When the dissociation step *CCHCHCHCO → *CHCHCHC + *CO on the (111) facet of Rh is calculated with harmonic transition-state theory on rev-vdW-DF2 (remark: this method missed its lab check on barriers), the log10(k_f/s⁻¹) at 200 °C is 6.7, the log10(k_f/s⁻¹) at 300 °C is 8.0, the log10(k_f/s⁻¹) at 400 °C is 8.8 and the common logarithm of the rate constant of the back reaction in s⁻¹ per site, at 300 °C and unit coverages is 0.5.